{"compound": "cubic cesium lead trichloride", "space_group": "Pm-3m", "method": "r2SCAN", "average electron effective mass [mₑ]": 0.28}
{"compound": "Sb8TeSe4S7", "space_group": "Pm", "method": "LDA", "average electron effective mass [mₑ]": 0.31}
{"compound": "yttrium scandium nitride YSc2N3", "space_group": "Immm", "method": "r2SCAN", "remark": "doubtful", "average electron effective mass [mₑ]": 0.23}
{"compound": "ScAlB2N4", "space_group": "P3m1", "method": "PBE", "average electron effective mass [mₑ]": 1.17}